Computed values

HSE06 on r2SCAN geometries gives an O atom (neighbours Ga at 1.87 Å (which has 4 O), Zn at 2.07 Å (4 O), In at 2.15 Å (5 O), In at 2.29 Å (5 O); 4.48 Å from the defect) at an O vacancy holding one H (charge 0; as H on metal; the missing O was bonded to 2 In and 1 Zn; nearest metals In at 1.8 Å, In at 2.0 Å, In at 2.6 Å, Ga at 3.2 Å and Ga at 3.3 Å) in amorphous InGaZnO4 cooled from the melt at 270 K/ps (remark: a learned potential made the glass; this form is never the stable one in HSE06) an integrated s spin density within the atom's PAW sphere of 0.005 electrons and an α minus β p-electron population in the atom's PAW sphere of 0.049 electrons.